A Zn atom (with a share of the trapped electrons; neighbours O at 1.87, 2.04 and 2.07 Å; nearest metal Zn at 2.41 Å; 1.91 Å from the defect) at an O vacancy with one H 2.9 Å away (charge -1; as H on metal; the missing O was bonded to 1 In and 3 Zn; the metals nearest to the vacant site are Zn at 1.5 Å, Zn at 1.6 Å, Zn at 1.9 Å, In at 2.7 Å and In at 2.9 Å) in amorphous In-Zn oxide (In:Zn = 1:2) was studied in HSE06 ΔSCF on r2SCAN geometries (remark: not checked against measurements; a learned potential made the glass; metals trap two of the electrons, and in HSE06 such forms are almost never as stable as charge +1; without the cell's charged background, about 0.2 eV higher per unit of positive charge), where its core-electron binding energy shift ΔCEBE of Zn 2p from the Zn mean in the defect-free film equals 0.15 eV.
Within HSE06 ΔSCF on r2SCAN geometries, a Zn atom (with a share of the trapped electrons; neighbours O at 1.94, 1.98 and 1.99 Å; nearest metal Zn at 2.39 Å; 3.46 Å from the defect) at interstitial H (charge -1; as a hydroxyl; nearest metals Zn at 2.2 Å, Zn at 2.4 Å, Ga at 2.4 Å, Zn at 2.7 Å and Zn at 2.8 Å) in amorphous In-Ga-Zn oxide (In:Ga:Zn = 1:3:6) (remark: not checked against measurements; a learned potential made the glass; metals trap two of the electrons, and in HSE06 such forms are almost never as stable as charge +1; includes a lasting rearrangement of the glass; without the cell's charged background, about 0.2 eV higher per unit of positive charge) is found to have a core-electron binding energy shift ΔCEBE of Zn 2p from the Zn mean in the defect-free film of -0.49 eV.